- Mg6In5Ge (P2/m): r²SCAN principal EFG component Vzz at the Ge site -4.96 ×10²¹ V/m², germanium electric field gradient (EFG) asymmetry parameter 0.50, magnitude of CQ(Ge) 23.5 MHz, highest NQR transition frequency for Ge 3.83 MHz
- MoPt9In2 (P4/mmm): r²SCAN principal EFG component Vzz at the Mo site -0.78 ×10²¹ V/m², molybdenum electric field gradient (EFG) asymmetry parameter 0.00, magnitude of CQ(Mo) 0.413 MHz, highest NQR transition frequency for Mo 0.124 MHz, principal EFG component Vzz at the In site 1.26 ×10²¹ V/m², indium electric field gradient (EFG) asymmetry parameter 0.00
- NaLaP4O12 (P2_1/c): r²SCAN principal EFG component Vzz at the Na site 0.61 ×10²¹ V/m², sodium electric field gradient (EFG) asymmetry parameter 0.54, magnitude of CQ(Na) 1.54 MHz, highest NQR transition frequency for Na 0.806 MHz, principal EFG component Vzz at the La site 9.78 ×10²¹ V/m², lanthanum electric field gradient (EFG) asymmetry parameter 0.84
- cubic Ag2O (Pn-3m): r²SCAN principal EFG component Vzz at the Ag site -19.3 ×10²¹ V/m², silver electric field gradient (EFG) asymmetry parameter 0.00, principal EFG component Vzz at the O site 0.00 ×10²¹ V/m²
- YZn4 (I4/mmm): r²SCAN principal EFG component Vzz at the Y site -3.35 ×10²¹ V/m², yttrium electric field gradient (EFG) asymmetry parameter 0.00, principal EFG component Vzz at the Zn site 3.08 ×10²¹ V/m², zinc electric field gradient (EFG) asymmetry parameter 0.50, magnitude of CQ(Zn) 9.08 MHz, highest NQR transition frequency for Zn 2.61 MHz
- BaAg3Sn2 (C2/m): r²SCAN principal EFG component Vzz at the Ba site -2.47 ×10²¹ V/m², barium electric field gradient (EFG) asymmetry parameter 0.15, magnitude of CQ(Ba) 14.1 MHz, highest NQR transition frequency for Ba 7.09 MHz
- CaYAg2 (P4/mmm): r²SCAN principal EFG component Vzz at the Ag site -1.04 ×10²¹ V/m², silver electric field gradient (EFG) asymmetry parameter 0.00
- CdMnPa2O8 (C2): r²SCAN principal EFG component Vzz at the Cd site -8.72 ×10²¹ V/m², cadmium electric field gradient (EFG) asymmetry parameter 0.20, principal EFG component Vzz at the Mn site 2.01 ×10²¹ V/m², manganese electric field gradient (EFG) asymmetry parameter 0.87, magnitude of CQ(Mn) 16.0 MHz, highest NQR transition frequency for Mn 4.33 MHz
- Sr4CaPd2 (Ima2): r²SCAN principal EFG component Vzz at the Ca site 1.68 ×10²¹ V/m², calcium electric field gradient (EFG) asymmetry parameter 0.03, magnitude of CQ(Ca) 1.66 MHz, highest NQR transition frequency for Ca 0.355 MHz
- Bi12SnO20 (I23): r²SCAN principal EFG component Vzz at the Bi site -63.2 ×10²¹ V/m², bismuth electric field gradient (EFG) asymmetry parameter 0.18, magnitude of CQ(Bi) 645 MHz, highest NQR transition frequency for Bi 107 MHz, principal EFG component Vzz at the Sn site 0.00 ×10²¹ V/m²
- NiPtGe2 (Pmn21): r²SCAN principal EFG component Vzz at the Ni site -1.92 ×10²¹ V/m², nickel electric field gradient (EFG) asymmetry parameter 0.32, magnitude of CQ(Ni) 7.53 MHz, highest NQR transition frequency for Ni 3.83 MHz
- YZrRh (Pnma): r²SCAN principal EFG component Vzz at the Y site -2.87 ×10²¹ V/m², yttrium electric field gradient (EFG) asymmetry parameter 0.08, principal EFG component Vzz at the Zr site 4.45 ×10²¹ V/m², zirconium electric field gradient (EFG) asymmetry parameter 0.30, magnitude of CQ(Zr) 18.9 MHz, highest NQR transition frequency for Zr 5.58 MHz
- Cs4BeSb2 (R-3m): r2SCAN+rVV10 principal EFG component Vzz at the Be site -1.04 ×10²¹ V/m², beryllium electric field gradient (EFG) asymmetry parameter 0.00, magnitude of CQ(Be) 1.33 MHz, highest NQR transition frequency for Be 0.667 MHz, principal EFG component Vzz at the Sb site -3.83 ×10²¹ V/m², antimony electric field gradient (EFG) asymmetry parameter 0.00
- cobalt metastannate (CoSnO3) (R3c): r2SCAN+U principal EFG component Vzz at the Co site 9.50 ×10²¹ V/m², cobalt electric field gradient (EFG) asymmetry parameter 0.00, magnitude of CQ(Co) 96.5 MHz, highest NQR transition frequency for Co 20.7 MHz, principal EFG component Vzz at the Sn site 2.11 ×10²¹ V/m², tin electric field gradient (EFG) asymmetry parameter 0.00
- Ni2Pd6Ag (P-6m2): r²SCAN principal EFG component Vzz at the Ni site 2.32 ×10²¹ V/m², nickel electric field gradient (EFG) asymmetry parameter 0.00, magnitude of CQ(Ni) 9.09 MHz, highest NQR transition frequency for Ni 4.55 MHz, principal EFG component Vzz at the Ag site -2.10 ×10²¹ V/m², silver electric field gradient (EFG) asymmetry parameter 0.00
- BaV13O18 (P1): r2SCAN+U principal EFG component Vzz at the Ba site 2.16 ×10²¹ V/m², barium electric field gradient (EFG) asymmetry parameter 0.42, magnitude of CQ(Ba) 12.3 MHz, highest NQR transition frequency for Ba 6.36 MHz
- Sc12Fe6Sn (Im-3): r²SCAN principal EFG component Vzz at the Sn site 0.00 ×10²¹ V/m²
- cubic cesium trichlorostannate: r2SCAN+rVV10 principal EFG component Vzz at the Cs site 0.00 ×10²¹ V/m², principal EFG component Vzz at the Sn site 0.00 ×10²¹ V/m², principal EFG component Vzz at the Cl site 9.65 ×10²¹ V/m², chlorine electric field gradient (EFG) asymmetry parameter 0.00, magnitude of CQ(Cl) 19.1 MHz, highest NQR transition frequency for Cl 9.53 MHz
- Y8RhZn2 (C2/m): r²SCAN principal EFG component Vzz at the Rh site -4.47 ×10²¹ V/m², rhodium electric field gradient (EFG) asymmetry parameter 0.33, principal EFG component Vzz at the Zn site -4.13 ×10²¹ V/m², zinc electric field gradient (EFG) asymmetry parameter 0.45, magnitude of CQ(Zn) 12.2 MHz, highest NQR transition frequency for Zn 3.53 MHz
- Cs2VBr4F2 (C2/m): r2SCAN+U+rVV10 principal EFG component Vzz at the F site 4.74 ×10²¹ V/m², fluorine electric field gradient (EFG) asymmetry parameter 0.16
- PbSiSe3 (C2/m): r2SCAN+rVV10 principal EFG component Vzz at the Pb site 21.4 ×10²¹ V/m², lead electric field gradient (EFG) asymmetry parameter 0.91, principal EFG component Vzz at the Si site -3.09 ×10²¹ V/m², silicon electric field gradient (EFG) asymmetry parameter 0.66
- Sr2Pd6BP (R-3m): r²SCAN principal EFG component Vzz at the Sr site -0.51 ×10²¹ V/m², strontium electric field gradient (EFG) asymmetry parameter 0.00, magnitude of CQ(Sr) 3.76 MHz, highest NQR transition frequency for Sr 0.626 MHz, principal EFG component Vzz at the B site 0.28 ×10²¹ V/m², boron electric field gradient (EFG) asymmetry parameter 0.00
- La2Pt6SnB (R-3m): r²SCAN principal EFG component Vzz at the La site 7.06 ×10²¹ V/m², lanthanum electric field gradient (EFG) asymmetry parameter 0.00, magnitude of CQ(La) 35.2 MHz, highest NQR transition frequency for La 7.54 MHz, principal EFG component Vzz at the Sn site -12.1 ×10²¹ V/m², tin electric field gradient (EFG) asymmetry parameter 0.00
- V3Mn8In (P3m1): r²SCAN principal EFG component Vzz at the In site -3.60 ×10²¹ V/m², indium electric field gradient (EFG) asymmetry parameter 0.62, magnitude of CQ(In) 67.3 MHz, highest NQR transition frequency for In 10.9 MHz